Relaxed structures from a DFT study of the aqueous cleavage of the Si-N bond of Si(NH2)3-N(SiH3)2 (a cluster model of silicon nitride) by water (helped by H2SO4); 3 further explicit waters, its parts already together

They can include metastable forms and fragments. Learned potentials proposed many of the starting structures.

The reactants' complex (22 H, 4 N, 8 O, 1 S and 3 Si atoms, singlet), relaxed in B3LYP-D4 in a continuum of water:
38
pbc="F F F"
N 1.232 -0.771 -0.122
Si -0.161 -1.1 0.986
N -0.913 -2.553 0.63
N -1.29 0.201 0.469
N 0.289 -0.958 2.609
Si -0.486 -1.994 3.815
Si 1.389 0.27 3.233
O -0.266 2.745 0.149
O -1.699 -2.515 -2.28
S -1.264 -1.236 -2.878
O 0.214 -1.067 -2.656
O -1.562 -1.165 -4.314
O -1.964 -0.11 -2.158
O 1.287 1.451 -3.146
O -1.231 2.489 -2.455
O 2.216 1.8 -0.637
H 2.012 -1.42 0.047
H 0.907 -0.939 -1.118
H -0.546 -3.436 0.982
H -1.344 -2.674 -0.295
H -1.627 0.059 -0.529
H -0.875 1.179 0.471
H 0.098 -1.594 5.117
H -0.193 -3.419 3.545
H -1.951 -1.778 3.829
H 0.684 1.119 4.22
H 2.55 -0.376 3.885
H 1.836 1.093 2.088
H 0.471 1.988 -3.048
H -0.653 2.822 -0.753
H 0.952 0.528 -3.048
H -2.126 0.228 1.066
H 1.64 0.198 -0.131
H 0.682 2.548 -0.02
H -1.877 3.004 -2.96
H -1.578 1.561 -2.425
H 3.136 2.091 -0.559
H 2.012 1.731 -1.61

The products' complex (22 H, 4 N, 8 O, 1 S and 3 Si atoms, singlet), relaxed in B3LYP-D4 in a continuum of water:
38
pbc="F F F"
N 1.375 0.786 1.355
Si 0.995 -1.016 1.429
N 2.659 -1.397 0.515
N -0.648 -0.581 2.367
N -0.4 0.056 -2.918
Si -0.971 -1.388 -3.661
Si 1.158 0.786 -2.988
O -2.424 -1.37 -0.085
O -2.156 3.514 -0.348
S -1.662 2.147 -0.124
O -2.417 1.175 -0.971
O -0.212 2.053 -0.466
O -1.837 1.759 1.314
O 0.035 2.589 3.165
O 0.207 -1.639 0.147
O 1.61 -1.845 2.714
H 1.089 1.321 2.201
H 2.36 1.017 1.184
H 2.742 -2.406 0.346
H 2.721 -0.947 -0.405
H -1.269 -1.395 2.423
H -0.492 -0.271 3.333
H -2.445 -1.306 -3.828
H -0.326 -1.548 -4.989
H -0.686 -2.627 -2.883
H 1.995 0.565 -1.778
H 1.089 2.249 -3.228
H 1.871 0.155 -4.131
H -2.493 -0.443 -0.437
H -0.727 2.417 2.563
H -0.273 2.32 4.043
H 3.496 -1.125 1.043
H 0.817 1.247 0.577
H -2.839 -1.937 -0.751
H 1.078 -1.969 3.514
H -0.787 -1.587 0.062
H -1.039 0.459 -2.219
H -1.193 0.184 1.913

An intermediate (22 H, 4 N, 8 O, 1 S and 3 Si atoms, singlet), relaxed in B3LYP-D4 in a continuum of water:
38
pbc="F F F"
N 0.332 -0.381 1.536
Si -1.114 0.031 0.314
N -2.516 0.167 -1.045
N -1.551 -1.91 0.387
N -0.694 1.782 0.195
Si -1.128 2.799 1.527
Si 0.122 2.427 -1.186
O 2.818 1.163 1.224
O 1.588 -0.862 -2.778
S 0.297 -1.253 -2.216
O -0.827 -1.048 -3.129
O 0.318 -2.632 -1.685
O 0.092 -0.314 -0.999
O 3.496 -0.796 -0.592
O -2.275 0.312 1.547
O 1.904 -2.784 0.59
H 0.778 -1.296 1.376
H 2.943 -0.725 -1.397
H -2.772 1.15 -1.166
H -2.223 -0.185 -1.968
H -0.979 -2.482 -0.252
H -2.531 -2.109 0.165
H -0.695 2.255 2.84
H -2.573 3.139 1.614
H -0.41 4.095 1.366
H -0.502 1.998 -2.464
H 1.574 2.119 -1.261
H 0.012 3.91 -1.145
H -1.408 -2.295 1.326
H 3.096 0.519 0.526
H 0.043 -0.357 2.518
H 2.734 2.007 0.758
H 3.095 -1.551 -0.107
H 1.098 0.307 1.438
H -2.325 -0.3 2.293
H -3.381 -0.318 -0.791
H 1.369 -2.917 -0.224
H 2.195 -3.666 0.865

An intermediate (22 H, 4 N, 8 O, 1 S and 3 Si atoms, singlet), relaxed in B3LYP-D4 in a continuum of water:
38
pbc="F F F"
N -1.143 0.729 0.035
Si 0.528 1.113 0.716
N 0.779 1.042 2.389
N -0.037 3 0.921
N 1.697 1.491 -0.51
Si 3.358 0.982 -0.288
Si 1.329 2.261 -2.032
O 0.954 -0.683 0.609
O 1.042 -1.901 -1.591
S -0.348 -2.165 -2.106
O -0.277 -2.879 -3.385
O -1.071 -2.988 -1.081
O -1.049 -0.862 -2.253
O -3.635 -2.234 -0.481
O -2.652 -0.929 1.753
O -0.449 -2.659 1.567
H -1.104 0.14 -0.835
H -1.7 0.161 0.725
H 0.675 1.827 3.025
H 1.171 0.225 2.847
H -0.412 3.444 0.075
H -0.762 3.122 1.639
H 3.615 -0.382 -0.811
H 3.718 1.025 1.147
H 4.207 1.932 -1.051
H 1.812 1.43 -3.161
H 1.971 3.596 -2.131
H -0.14 2.43 -2.128
H 0.76 3.577 1.214
H 1.048 -1.137 -0.323
H -1.725 1.54 -0.197
H -4.145 -3.041 -0.313
H -0.031 -3.424 1.99
H -2.739 -2.547 -0.758
H -1.929 -1.556 1.955
H 0.485 -1.372 1.173
H -0.665 -2.927 0.638
H -3.133 -1.381 1.018

An intermediate (22 H, 4 N, 8 O, 1 S and 3 Si atoms, singlet), relaxed in B3LYP-D4 in a continuum of water:
38
pbc="F F F"
N -1.341 0.055 1.677
Si -0.741 0.568 -0.127
N 0.092 0.966 -1.881
N 0.359 1.66 0.587
N -2.31 1.195 -0.604
Si -2.628 2.876 -0.309
Si -3.454 0.115 -1.338
O -0.627 -1.069 -0.436
O 1.149 -2.094 -2.242
S 2.518 -1.858 -1.76
O 2.745 -2.814 -0.522
O 2.66 -0.478 -1.265
O 3.547 -2.242 -2.706
O 0.824 -2.751 1.179
O 3.355 0.209 1.338
O 1.337 -0.727 2.929
H -1.761 0.832 2.194
H -2.043 -0.69 1.648
H -0.382 0.506 -2.663
H 0.089 1.968 -2.095
H 0.472 1.773 1.589
H 1.067 2.174 0.073
H -3.996 3.197 -0.781
H -1.663 3.749 -1.027
H -2.538 3.202 1.138
H -2.901 -0.5 -2.574
H -4.678 0.871 -1.692
H -3.831 -0.991 -0.42
H 0.133 -2.258 0.68
H -0.114 -1.388 -1.211
H 1.074 0.653 -1.898
H -0.554 -0.293 2.247
H 1.055 -2.125 1.91
H 1.979 -2.766 0.174
H 4.204 -0.218 1.526
H 3.132 -0.062 0.418
H 2.099 -0.348 2.42
H 1.67 -0.894 3.823

An intermediate (22 H, 4 N, 8 O, 1 S and 3 Si atoms, singlet), relaxed in B3LYP-D4 in a continuum of water:
38
pbc="F F F"
N -1.667 -1.72 1.114
Si -0.345 -0.856 0.508
N -0.684 0.741 -0.364
N -0.489 -1.72 -1.224
N -0.126 0.161 2.25
Si -1.567 0.916 3.027
Si 0.909 -0.802 3.392
O 1.232 -1.267 0.659
O 3.537 0.92 -2.971
S 2.489 0.405 -2.084
O 1.456 -0.353 -2.859
O 3.065 -0.514 -1.058
O 1.795 1.533 -1.379
O 1.828 2.082 1.328
O -0.522 0.85 -4.263
O -2.469 0.21 -2.485
H -2.147 -2.429 0.566
H -1.956 -1.753 2.086
H -1.4 0.622 -1.12
H -1.022 1.508 0.225
H 0.208 -1.337 -1.894
H -1.408 -1.619 -1.672
H -2.376 1.537 1.957
H -2.31 -0.163 3.709
H -1.1 1.934 3.991
H 0.498 -0.367 4.751
H 2.325 -0.462 3.174
H 0.613 -2.236 3.241
H -1.851 0.458 -3.221
H 1.941 -1.034 -0.011
H 0.19 1.1 -0.824
H -0.298 -2.723 -1.143
H 0.523 0.931 1.951
H 1.978 1.899 0.371
H 2.671 1.876 1.758
H 0.248 0.439 -3.791
H -0.545 0.422 -5.132
H -3.225 0.81 -2.565
